First-principles data

orthorhombic samarium rhodium oxide (SmRhO3) in Pnma | r2SCAN meta-GGA | average electron effective mass 2.60 m0